Calculated properties

| formula | symmetry | case | theory | remark | result |
|---|---|---|---|---|---|
| amorphous InGaZnO4 generated with a cooling rate of 270 K/ps | - | O atom (bonded to 2 Ga and 2 Zn; 2.99 Å from the defect) at interstitial H (charge -1; as a hydroxyl; nearest metals Ga at 2.2 Å, Ga at 2.3 Å, Ga at 2.6 Å, Zn at 2.7 Å and Ga at 2.8 Å) | r²SCAN | not checked against measurements; a learned potential made the glass; metals trap two of the electrons, and in HSE06 such forms are almost never as stable as charge +1; includes a lasting rearrangement of the glass; without the cell's charged background, about 0.2 eV higher per unit of positive charge; with the core hole its sign may differ | O 1s BE shift (initial state only) vs. mean O BE of the defect-free film 0.38 eV; initial-state chemical shift of the O 1s XPS binding energy from the same atom's defect-free value 0.38 eV |
| C6* (chain) → 2 CCC* on Mo(110) | - | chain-C6: a chain of bare carbon atoms | harmonic transition-state theory on optB88-vdW//rev-vdW-DF2 | the same calculation in rev-vdW-DF2 missed its lab check on barriers | log10(kf/s⁻¹) at 200 °C 0.2; log10(kf/s⁻¹) at 300 °C 2.5; log10(kf/s⁻¹) at 400 °C 4.2; log10 of the backward rate constant in site⁻¹ s⁻¹ at 300 °C and unit coverages 0.3 |
| beta-trisilicon tetranitride | P6_3/m | H-P pair (H_i–P_Si), charge +1, spin 1/2, about C1 symmetry, nucleus: Si with 4 N at 1.72 to 1.78 Å, 2.7 Å from the atom with the most spin, mean of 2 alike | DD-PBE0 on HSE06 geometries | this charge is never the stable one; the isotropic part lacks core polarization | isotropic HFCC of ²⁹Si -2.65 MHz; silicon-29 dipolar hyperfine coupling constant (A∥ − A_iso)/2 -0.48 MHz |
| decomposition of chemisorbed or physisorbed SiH3I to surface-bound SiH2I and H on Si/Ti-terminated Ti5Si3(0001) | - | - | rev-vdW-DF2 | the program warned about an electronic state; the barrier may be too low, as DFT didn't follow the whole path; it probably has a faster way to split | d(Si–H) at the transition state for the bond being cleaved 2.11 Å; imaginary frequency of the transition state (magnitude, rigid slab) 325 1/cm; net atomic Bader charges summed over the adsorbate in the transition state -1.20 e; change in forward activation energy on including zero-point energy -0.09 eV |
| chd adsorbed on Si-terminated Mo5Si3(110) | - | chd: 1,3-cyclohexadiene | rev-vdW-DF2 | this method missed its lab check on binding energies | harmonic Gibbs free energy of adsorption at 10 Pa and 200 °C -0.41 eV; harmonic Gibbs free energy of adsorption at 10 Pa and 300 °C -0.12 eV; harmonic Gibbs free energy of adsorption at 10 Pa and 400 °C 0.17 eV |
| a-SiO2/a-InGaZnO4 stack | - | O atom (bonded to 1 Si at 1.64 Å and 2 In at 2.07 to 2.15 Å; at the interface) in a stack | HSE06 ΔSCF | atoms' shifts narrowly missed their lab check; one small model of the interface | O 1s binding energy shift relative to the average inside the amorphous InGaZnO4 1.06 eV |
| a free-standing (111) film of 8 cation layers cut from non-polar orthorhombic (Pbcn) HfO2 | - | indexed on a 4.9 × 5.7 × 5.2 Å cell, bare | r2SCAN+rVV10 | not checked against measurements | average surface M–O_2c bond length 1.98 Å; average Bader charge of 2-fold coordinated surface O -1.26 e; average surface M–O_3c bond length 2.12 Å; average Bader charge of 3-fold coordinated surface O -1.35 e |
| aqueous cleavage of the Si-H bond of SiH-H on an edge of a ten-atom cage cut from silicon and capped with H, as on a (100) face (a cluster model of silicon) by water | - | direct reaction in pure water with 3 more waters included explicitly, no intermediate adduct | ωB97M-V/SMD//B3LYP-D4 | this method missed its lab check | gas-phase ΔEel part of the activation Gibbs energy at 25 °C 116.1 kJ mol⁻¹; implicit-solvent correction to the activation free energy at 25 °C -22.0 kJ mol⁻¹; contribution of the zero-point energy change to the free energy of activation at 25 °C -7.2 kJ mol⁻¹; thermal correction to ΔH‡ at 25 °C (ZPE not included) -1.9 kJ mol⁻¹; entropy term (-TΔS) of the free energy barrier at 25 °C 49.1 kJ mol⁻¹ |
| decomposition of adsorbed CHCHCHC to adsorbed CHCHC and adsorbed CH on the Ru(10-11) surface | - | - | optB88-vdW//rev-vdW-DF2 | the same calculation in rev-vdW-DF2 missed its lab check | reaction barrier measured from the adsorbed reactant 0.79 eV |
| cleavage of the Si-N bond in SiF3-NHSiH3 (Si3N4 cluster model) by aqueous HF in the presence of HCl | - | 3 additional explicit water molecules, 1 M preassociated etchant, associative pathway | ωB97M-V/SMD//B3LYP-D4 | this method missed its lab check | electronic energy of INT3 (adduct) relative to the separated reactants -125.9 kJ mol⁻¹; electronic energy of the fourth transition state relative to the separated reactants (Si-N breaks and H transfer) -58.8 kJ/mol; E_elec(PC) rel. to isolated reactants -144.9 kJ mol⁻¹ |
| Ge (Fd-3m) with C on 3.12% of the Ge sites (1.4×10²¹ cm⁻³) | - | periodic array of neutral dopants, at the undoped r2SCAN lattice, no spin-orbit coupling, conduction band edge taken at L | TASK on r2SCAN geometries | not checked against measurements | energy separation of the Γ valley from the lowest conduction band minimum in the undoped crystal -0.077 eV; Δ(EΓ − Ec) of the Γ conduction valley on doping -0.413 eV; Δ-valley energy at 0.81 Γ–X relative to the CBM (undoped) 0.439 eV; Δ-valley shift with respect to the CB edge due to doping (valley at 0.81 of Γ→X) 0.115 eV |
| CH3Br adsorbate on an ε-TaN(10-11) slab with N termination | - | - | detailed balance with unit sticking on RPBE//rev-vdW-DF2 | the same calculation in rev-vdW-DF2 missed its lab check on binding energies | log10 of the desorption rate constant in s⁻¹ at 200 °C 9.6; log10 of the desorption rate constant in s⁻¹ at 300 °C 10.5; log10 of the desorption rate constant in s⁻¹ at 400 °C 11.1 |
| gas-phase dissociative electron attachment e⁻ + ZnEt(OSiMe3) → ZnEt + OSiMe3⁻ | - | - | B2GP-PLYP-D3(BJ)//ωB97X-D3(BJ) | not checked against measurements | 0 K thermochemical threshold energy 1.67 eV |
| hexagonal lanthanum sesquioxide | P-3m1 | Bi incorporated on the La sublattice, chemical potentials referenced to the elemental phases | HSE06 | a hybrid suits this metal reservoir poorly; not checked against measurements | formation energy ΔEf with the Fermi level at the center of the bandgap 6.05 eV; thermodynamically stable charge state at EF = E_VBM + Eg/2 0.00 e; energy of formation for net charge 0 with the electron chemical potential at the VBM 6.05 eV; energy of formation for net charge -3 with the electron chemical potential at the VBM 18.14 eV; energy of formation for net charge -4 with the electron chemical potential at the VBM 22.38 eV |
| Ge-doped wurtzite GaN with Ge on 12.5% of cation sites and charge-compensating vacancies on 4.17% of cation sites | - | fully relaxed, single Ga40Ge6N48 SQS | HSE06 | this method missed its lab check | calculated bandgap energy (counting any defect levels) 2.1 eV |
| amorphous SiO2 with an orthorhombic Hf0.5Zr0.5O2(100) overlayer | - | O atom (bonded to 2 Zr at 2.06 to 2.23 Å and 2 Hf at 2.26 to 2.35 Å; 2.2 Å from the defect's centre; 2.4 Å into the orthorhombic Hf0.5Zr0.5O2 from the interface) at an O vacancy (charge +1; spin moment 1 μB; 3.0 Å into the orthorhombic Hf0.5Zr0.5O2 from the interface) in a stack | r2SCAN ΔSCF on HSE06 geometries | atoms' shifts narrowly missed their lab check; one small model of the interface; the alloy is an ordered stand-in; the mean of any spin-split line | ΔEB(O 1s) relative to the same atom in the defect-free system 0.17 eV |
| (01-12) GaF3 at the fivefold site | - | reaction Ga* + 3 F* + TMEDA(g) → Ga vacancy + GaF3(TMEDA)(g) (TMEDA = tetramethylethylenediamine) at a top Ga atom (originally bonded to 5 F), 2.01 nm² slab cell | RPBE//r2SCAN+rVV10 | not checked against measurements | overall reaction energy, normalized per atom removed 1.00 eV |
| the gas-phase dissociative electron attachment e⁻ + MoBr4 → MoBr3 + Br⁻ | - | - | PBE0-D3(BJ)//ωB97X-D3(BJ) | not checked against measurements | 0 K thermochemical threshold energy -0.37 eV |
| (Mg, V)-codoped w-AlN with Mg on 4.17% and V on 2.08% of cation sites | - | zero stress, one Al45Mg2VN48 special quasirandom structure (SQS), single-domain | r2SCAN+rVV10 | not checked against measurements | piezoelectric modulus e33 1.55 C m⁻²; piezoelectric modulus e31 -0.59 C m⁻²; piezoelectric modulus e15 -0.30 C m⁻²; effective piezoelectric stress coefficient e31,f of a clamped film -1.06 C m⁻² |
| amorphous SiO2 with 4.1 OH/nm² | - | reaction pyrrole → NC4H4* + H* (by N-H scission, opening one of the surface's Si-O bonds), in-plane cell area 1.45 nm² | ωB97M-V//r2SCAN+rVV10 | r2SCAN+rVV10 missed its lab check on barriers; one patch of a glass that a learned potential made; the adsorbed and transition states count from slightly different forms of the surface; the slab has a lower form | activation energy from the adsorbed state 2.31 eV |
| HBr adsorbed on bare W(110) | - | coverage 0.88 per nm², intact | vdW-DF2 | the same calculation in r2SCAN+rVV10 missed its lab check; at best metastable, as a reacted form is lower in r2SCAN+rVV10 | ΔE_ads (negative means binding) -0.22 eV |
| substitutional defect Na_In in an unsupported InSe sheet one monolayer thick | - | - | rev-vdW-DF2 | the same atoms are lower as another defect; not checked against measurements | formation energy when neutral (from bcc Na and solid In) 0.71 eV |
| W substituted at the Nb position in non-crystalline Ni60Nb40 | - | unweighted average over sites | r²SCAN | not checked against measurements; a learned potential made the glass; only 2 sites gave a value | site-substitution energy against elemental bulk W and Nb 0.67 eV |
| the gas-phase reaction B(NEtMe)3 → B(NHMe)(NEtMe)2 + C2H4 | - | - | transition-state theory on CCSD(T)//PBE0-D3(BJ) | not checked against measurements | log10 of the first-order rate coefficient at the high-pressure limit, in s⁻¹, at 200 °C -18.6; log10 of the first-order rate coefficient at the high-pressure limit, in s⁻¹, at 300 °C -13.0; log10 of the first-order rate coefficient at the high-pressure limit, in s⁻¹, at 400 °C -9.0 |
| wurtzite Ga0.75Sc0.25N with oxygen substituted on 12.5% of anion sites and a compensating cation-vacancy concentration of 4.17% of cation sites | - | stress-free, single Ga34Sc12N42O6 special quasirandom structure, lowest-barrier path found without constraints for polarization reversal in 48 formula units | r2SCAN+rVV10 | - | V/N_cation at the transition state 24.57 Å^3; (c/a)_TS 1.597; calculated bandgap energy (at the transition state) 2.6 eV |
| first transition state in the aqueous cleavage of the Si-O bond of Si(CH3)2F-OSiH3 (a cluster model of a low-k organosilicate) by OH⁻ | - | 3 further explicit waters, etchant at 1 mol/L, associative path; at this point: Si-O forms | B3LYP-D4/C-PCM | - | Si–O_LG distance (LG: leaving group) 1.643 Å; magnitude of the unstable-mode frequency 34 1/cm; r(Si–O, forming) 2.911 Å; angle between the incoming and leaving groups at the reaction center 77 deg |
| reactant complex of the gas-phase oxidative addition Mo(CH2CHCH2)Cp(CO) + HCl → MoH(CH2CHCH2)CpCl(CO) | - | 2S+1 = 1 | PW6B95-D3(BJ)//ωB97X-D3(BJ) | not checked against measurements | enthalpy at 298 K with respect to the infinitely separated reactants -53.4 kJ mol⁻¹ |
| AlN(10-10) fully covered with Al–NH2 and N–H groups (one adsorbate per top-layer Al or N) | - | band of the rock of CH3 bonded to N (mixed with the rock of CH3 bonded to C; the highest in wavenumber of 3 such; 3 modes per cell) at the reacting site after the step N-H* + Hf(NEtMe)4 → N-Hf(NEtMe)3* + HNEtMe, 0.9 nm² per periodic cell | rev-vdW-DF2 | the product may have lower forms | harmonic freq. (intensity-weighted avg.) 1196 1/cm |
| homogeneous gas-phase protolytic reaction between HfI4 and HCl producing HfClI3 and HI | - | - | transition-state theory with Eckart tunneling on ωB97M-V//ωB97X-D3(BJ) | this method missed its lab check on rates | log₁₀ of the second-order rate constant (cm³ molecule⁻¹ s⁻¹) in the infinite-pressure limit at 100 °C -16.8; log₁₀ of the second-order rate constant (cm³ molecule⁻¹ s⁻¹) in the infinite-pressure limit at 200 °C -15.9; log₁₀ of the second-order rate constant (cm³ molecule⁻¹ s⁻¹) in the infinite-pressure limit at 300 °C -15.2; log₁₀ of the second-order rate constant (cm³ molecule⁻¹ s⁻¹) in the infinite-pressure limit at 400 °C -14.7 |
| CH3C(O)CHCCH2 adsorbed on Si-terminated PtSi(011) (axes b < a < c) | - | - | r2SCAN+rVV10//rev-vdW-DF2 | the same calculation in rev-vdW-DF2 missed its lab check on binding energies | harmonic Gibbs free energy of adsorption at 10 Pa and 200 °C -2.18 eV; harmonic Gibbs free energy of adsorption at 10 Pa and 300 °C -1.86 eV; harmonic Gibbs free energy of adsorption at 10 Pa and 400 °C -1.54 eV |
| the gas-phase dissociative electron attachment e⁻ + SiMe3(nPr) → SiMe3⁻ + nPr | - | - | ωB97M-V//ωB97X-D3(BJ) | not checked against measurements | 0 K thermochemical threshold energy 2.94 eV |
| amorphous In-Ga-Zn oxide (In:Ga:Zn = 5:1:6) | - | O atom (bonded to 2 In and 2 Zn at 2.10 to 2.24 Å), defect-free, quenched sample 2 | LAK on r2SCAN geometries | such values missed their lab check; a learned potential made the glass | ¹⁷O quadrupolar coupling constant C_Q 1.89 MHz |